DFT results

- BaBeF4 (Pnma): r²SCAN energy separation between the two highest valence bands 0.00 eV